Calculated properties

Task: estimate the HSE06 hybrid DFT result for Sr4PbO5 (space group I4).
Answer: computed smallest direct gap 3.980 eV

When C (diamond, Fd-3m) is measured, the smallest direct gap is 7.02 eV (single crystal, 295 K, reflectance).
Q: What does HSE06 hybrid DFT give for M-carbon (C)?
A: The computed smallest direct gap is 5.836 eV.

Q: What does r2SCAN meta-GGA give for the rubidium lanthanum bismuth sulfide Rb2LaBiS4 (space group P2/m, #10)?
A: The computed smallest direct gap is 2.517 eV.

Q: What does HSE06 hybrid DFT give for CdSiAsP (space group I2_12_12_1, #24)?
A: The computed smallest direct gap is 1.887 eV.